Calculated properties

formula	symmetry	system	functional	remark	result
Hf2MnCo3	R-3m, #166	-	GGA-PBEsol	-	longitudinal wave velocity of the polycrystalline aggregate 5.089 km s⁻¹; speed of sound (shear waves, polycrystal) 2.740 km s⁻¹; Debye temperature from elastic constants 385.6 K
Na3VSSe3	R3m, #160	-	HSE12s	-	bulk modulus 9 GPa
ZrZnPbAl	Pmmm, #47	-0.8% isotropic strain within the (001) plane	LDA (VWN)	-	N(E) within ~0.2 eV of E_F 0.452 states/eV per atom
Cd2ScPd3	P4/mmm, #123	-	BEEF-vdW	-	V/N 18.2 Å^3/atom
elpasolite Cs2KAlF6	-	-	MACE-MPA-0 (machine-learned potential)	-	V/N 18.3 Å^3/atom
MgSn	Pm-3m, #221	-	r²SCAN	doubtful	average Fermi velocity 13.98 10⁵ m/s
Na2MgH4	I4/mmm, #139	-	r²SCAN	-	stiffness matrix element C33 62.07 GPa; stiffness matrix element C44 26.71 GPa; VRH Poisson's ratio 0.192; longitudinal wave velocity of the polycrystalline aggregate 6.796 km s⁻¹; speed of sound (shear waves, polycrystal) 4.197 km s⁻¹; Debye temperature from elastic constants 598.2 K
Hf3GeN	Cmcm, #63	-	PET-MAD-S 1.6 (machine-learned potential)	-	lowest optical phonon frequency at Γ (imaginary shown as negative) 95.19 cm⁻¹